First-principles data

Q: What does DFT-r2SCAN give for monoclinic BeH₄Li₂ (P2₁/c, No. 14)?
A: The ρ_calc is 0.76 g cm⁻³, the formation energy with respect to competing phases is -26 meV/atom and the cohesive energy per atom is 2.69 eV per atom.

Task: estimate the r2SCAN+rVV10 result for NiCo2O3 (P-3m1).
Answer: ρ_calc 6.74 g cm⁻³, formation energy with respect to competing phases 83 meV/atom and cohesive energy per atom 5.05 eV per atom